First-principles data

- In2SbBi (space group P-4m2), Mg substituting for In, 1 in 16: BEEF-vdW (remark: doubtful: it includes the strain energy of another functional's geometry) energy of substitution -0.16 eV